At the B3LYP-D4/C-PCM with no outer waters level, the aqueous [Co(OH)4(H2O)2]⁻ ion (octahedrally coordinated, singlet spin state) shows a shortest bond length from Co to hydroxide of 1.874 Å, a longest bond length from Co to hydroxide of 1.912 Å and a bond length from Co to water of 2.033 Å.